Computed values

## bare Ir(111), surface Ir atom (bonded to 9 Ir, and to I and Hf of the adsorbate; 0.1 Å above the adsorbate-free surface's top heavy atom; one of 3 alike) beside intact adsorbed HfI4, coverage 0.98 per nm²
r2SCAN on r2SCAN+rVV10 geometries results
remark: partly dissociated, with a bond stretched by over 18%; at best metastable, as a reacted form is lower
ground-state QTAIM charge of Ir: -0.11 e
Bader atomic charge q(Ir) in the core-hole final state, hole charge counted: -0.24 e
highest minus lowest initial-state Ir 4f7/2 core-level shift (CLS) among like atoms: 0.13 eV